Computed values

formula; system; method; Sn-C distance (breaking bond) [Å]; MBO of the breaking Sn–C bond; Zn-C distance (breaking bond) [Å]; MBO of the breaking Zn–C bond; Sn-C distance (forming bond) [Å]; Mayer bond order (MBO) of the Sn–C bond being formed
the transition state of the gas-phase ligand exchange Sn(C2H5)2(CH3)2 + Zn(C2H5)2 → Sn(C2H5)3(CH3) + Zn(C2H5)(CH3); singlet path; ωB97X-D3(BJ); 2.56; 0.39; 2.09; 0.64; 2.65; 0.33